First-principles data

1. hydroxylated monoclinic ZrO₂(1̄11) with 4.5 bridging OH nm⁻², dicarbonyl(cyclopentadienyl)(ethyl)ruthenium adsorbed, 1.33 nm² supercell: transition-state theory on rev-vdW-DF2//r2SCAN+rVV10 (remark: not checked against measurements) activation energy for molecular desorption from the Arrhenius equation at 250 °C 0.60 eV, common logarithm of k_des in s⁻¹ for the molecularly adsorbed species leaving intact at 150 °C 11.6, common logarithm of k_des in s⁻¹ for the molecularly adsorbed species leaving intact at 250 °C 12.9
2. CoSi2 [Fm-3m], slip by [100] on (001), between atomic planes 1.33 Å apart: RPBE on r2SCAN geometries (remark: not checked against measurements) unstable stacking fault energy γ_usf with relaxation only normal to the slip plane 1750 mJ/m²
3. stepped Ru(101̄5) slab with one Si-for-Ru substitution in its topmost atomic plane: rev-vdW-DF2 vertical position of Si above the clean surface's outermost atoms -0.10 Å, off-center displacement of Si 0.10 Å, r(Si–nearest Ru) 2.48 Å, atoms-in-molecules (AIM) charge of silicon 0.21 e, largest host-lattice atomic displacement u_max 0.07 Å
4. a-InGaZnO₄ at a low density of 5.53 g/cm³, In atom (neighbours O at 2.03, 2.15, 2.15 and 2.31 Å; H at 1.81 Å; nearest metal Zn at 3.16 Å; 1.81 Å from the defect) at an O vacancy holding two H (charge 0; as two H on metals; the missing O was bonded to 2 In and 2 Zn; nearest metals In at 2.0 Å, Zn at 2.2 Å, In at 2.3 Å, Zn at 2.5 Å and Zn at 3.5 Å): DFT-r2SCAN (remark: not checked against measurements; a learned potential made the glass; with the core hole its sign may differ) initial-state chemical shift of the In 1s binding energy from its mean in the defect-free film 0.36 eV, initial-state In 1s core-level shift (CLS) from the same atom's binding energy in the pristine structure 0.35 eV